Computed values

Calculations on Sn2GeSi in R3m, No. 160 (uniaxial strain ∥ [0001]: -1%) with LDA yield a density of states within about 0.2 eV of the Fermi level of 0.181 states/eV per atom, an energy relative to the unstrained cell of 0.959 meV/atom and a uniaxial stress, positive in tension of -0.977 GPa.
Calculations on TaWS2Se2 in P3m1, No. 156 with LDA yield a density of states within about 0.2 eV of the Fermi level of 0.440 states/eV per atom.
Calculations on rocksalt indium(III) antimonide with r2SCAN yield a density of states within about 0.2 eV of the Fermi level of 0.609 states/eV per atom and a mean Fermi velocity of 9.681 10⁵ m/s.
Calculations on BaCaNb2O6 in P4/mmm (-3% biaxial strain in the (001) plane) with PBE yield a density of states within about 0.2 eV of the Fermi level of 0.243 states/eV per atom.
With LDA (VWN), we obtain for the titanium tin tantalum sulfide TiSnTaS6 in P3m1, No. 156 ((0001)-plane biaxial strain: -1%) a density of states within about 0.2 eV of the Fermi level of 0.271 states/eV per atom.
With LDA, we obtain for MnCo2 in P-3m1 a density of states within about 0.2 eV of the Fermi level of 1.563 states/eV per atom and a mean Fermi velocity of 2.837 10⁵ m/s.
Calculations on GaSb3Te6 in Cm, No. 8 with LDA (remark: doubtful) yield a density of states within about 0.2 eV of the Fermi level of 0.123 states/eV per atom.
Calculations on intermetallic CoPt3Ni2 in C2/m, No. 12 ((001)-plane biaxial strain: -0.75%) with PBEsol yield a density of states within about 0.2 eV of the Fermi level of 1.235 states/eV per atom, a spin polarisation near the Fermi level of -61.86 %, a largest spin moment on one atom of 1.912 μB, an energy relative to the unstrained cell of 1.837 meV/atom and a mean in-plane stress, positive in tension of -3.055 GPa.
Calculations on the barium calcium vanadium oxide BaCaV2O6 in P-6m2, No. 187 with PBE (remark: doubtful) yield a density of states within about 0.2 eV of the Fermi level of 0.473 states/eV per atom and a spin polarisation near the Fermi level of 78.15 %.
Calculations on Ta2AsP in P-6m2 (+3% uniaxial strain along [11-20], other dimensions held) with PBEsol yield a density of states within about 0.2 eV of the Fermi level of 0.162 states/eV per atom, a mean Fermi velocity of 3.601 10⁵ m/s, an energy relative to the unstrained cell of 12.35 meV/atom and a uniaxial stress, positive in tension of 7.863 GPa.
With rSCAN, we obtain for CrN (chromium mononitride) in P6_3/mmc, No. 194 a density of states within about 0.2 eV of the Fermi level of 0.686 states/eV per atom and a mean Fermi velocity of 3.750 10⁵ m/s.
Calculations on GeAlAsSe in P4/mmm, No. 123 with PBEsol yield a density of states within about 0.2 eV of the Fermi level of 0.201 states/eV per atom and a mean Fermi velocity of 9.101 10⁵ m/s.
Calculations on NbNF in Pmn2_1, No. 31 with TPSS yield a density of states within about 0.2 eV of the Fermi level of 0.351 states/eV per atom.
With revPBE, we obtain for PdInSn2 in P-3m1 (+2.4% biaxial strain in the (10-10) plane, other dimensions held) a density of states within about 0.2 eV of the Fermi level of 0.414 states/eV per atom and a mean Fermi velocity of 7.364 10⁵ m/s.
With r2SCAN+D4, we obtain for AgAl4 in P-6m2 (+2% biaxial strain in the (11-20) plane) a density of states within about 0.2 eV of the Fermi level of 0.340 states/eV per atom.
Calculations on γ-TiAl in P4/mmm with LDA yield a density of states within about 0.2 eV of the Fermi level of 0.854 states/eV per atom and a mean Fermi velocity of 3.873 10⁵ m/s.
With PBEsol, we obtain for CoNiGeSi in P4mm, No. 99 (remark: doubtful) a density of states within about 0.2 eV of the Fermi level of 0.492 states/eV per atom.
Calculations on hexagonal close-packed tantalum metal with PBE yield a density of states within about 0.2 eV of the Fermi level of 1.339 states/eV per atom.
With PBE, we obtain for RuIr in P-6m2 a density of states within about 0.2 eV of the Fermi level of 0.913 states/eV per atom, a mean Fermi velocity of 5.314 10⁵ m/s, a Drude plasma energy (mean over directions) of 8.185 eV, a Drude plasma energy (in the basal plane) of 8.229 eV, a Drude plasma energy (along c) of 8.098 eV and a resistivity times mean free path, ρλ (mean over directions) of 4.955 10⁻¹⁶ Ω m².
With PBE, we obtain for In2GaAlSe6 in R3 (-1% uniaxial strain along [11-20]) (remark: doubtful: the k-mesh, or the interpolation on it, may be too coarse) a density of states within about 0.2 eV of the Fermi level of 0.017 states/eV per atom.
With r2SCAN, we obtain for the hafnium niobium carbide HfNbC2 in R-3m, No. 166 (with the lattice vectors of TaNbC2) a density of states within about 0.2 eV of the Fermi level of 0.285 states/eV per atom and a mean Fermi velocity of 7.018 10⁵ m/s.
With PBEsol, we obtain for Zn5Ga in P-6m2 (remark: doubtful: the k-mesh, or the interpolation on it, may be too coarse) a density of states within about 0.2 eV of the Fermi level of 0.272 states/eV per atom.
Calculations on CaOsSe3 in I4/mcm with PBE yield a density of states within about 0.2 eV of the Fermi level of 0.645 states/eV per atom.
Calculations on AgTe2Se in I4/mmm, No. 139 (uniaxial strain ∥ [001]: -3%) with PBEsol yield a density of states within about 0.2 eV of the Fermi level of 0.492 states/eV per atom, a mean Fermi velocity of 7.383 10⁵ m/s and a uniaxial stress, positive in tension of -2.324 GPa.
Calculations on the silver cadmium aluminum oxide AgCd2AlO4 in P2/m, No. 10 (with the lattice vectors of AgCd2FeO4) with PBE (remark: doubtful) yield a density of states within about 0.2 eV of the Fermi level of 0.051 states/eV per atom.
Calculations on the zirconium niobium nitride ZrNbN2 in P4/mmm, No. 123 ((001)-plane biaxial strain: +3.6%) with PBE yield a density of states within about 0.2 eV of the Fermi level of 0.495 states/eV per atom, an energy relative to the unstrained cell of 50.47 meV/atom and a mean in-plane stress, positive in tension of 18.53 GPa.
Calculations on the barium hafnium indium silicide BaHfInSi2 in Cmmm, No. 65 (with the lattice vectors of BaHfInGe2) with PBEsol yield a density of states within about 0.2 eV of the Fermi level of 0.417 states/eV per atom.
Calculations on intermetallic LuY in P-6m2, No. 187 with WC yield a density of states within about 0.2 eV of the Fermi level of 1.754 states/eV per atom and a mean Fermi velocity of 2.879 10⁵ m/s.
Calculations on the zirconium tungsten titanium nitride ZrWTi2N4 in P-3m1, No. 164 (+2.25% shear deformation between [1-100] and [11-20]) with PBEsol yield a density of states within about 0.2 eV of the Fermi level of 0.549 states/eV per atom, an energy relative to the unstrained cell of 2.748 meV/atom and a shear stress of 3.761 GPa.
Calculations on the titanium niobium oxide TiNbO4 in I-4m2, No. 119 ((001)-plane biaxial strain: +1.6%) with PBE yield a density of states within about 0.2 eV of the Fermi level of 0.578 states/eV per atom, a spin polarisation near the Fermi level of 65.69 %, a largest spin moment on one atom of 0.434 μB, an energy relative to the unstrained cell of 4.967 meV/atom and a mean in-plane stress, positive in tension of 4.228 GPa.
With GFN1-xTB (tight binding), we obtain for WZrS3Se in P3m1, No. 156 (remark: doubtful: it relaxed to a cell whose proportions differ from the given one's by over 8%) a density of states within about 0.2 eV of the Fermi level of 0.247 states/eV per atom, a shear modulus (Hill average) of 23.68 GPa, a Young's modulus (Hill average) of 62.37 GPa, an elastic constant C11 of 144.3 GPa, an elastic constant C12 of 53.43 GPa and an elastic constant C13 of 17.67 GPa.
In the lab, SrRuO3 (perovskite, Pnma) shows an ordered moment of 1.4 μB (for Ru, neutron diffraction). Calculations on cubic SRO in Pm-3m, No. 221 with PW91 yield a density of states within about 0.2 eV of the Fermi level of 0.471 states/eV per atom, a spin polarisation near the Fermi level of -0.83 % and a largest spin moment on one atom of 1.101 μB.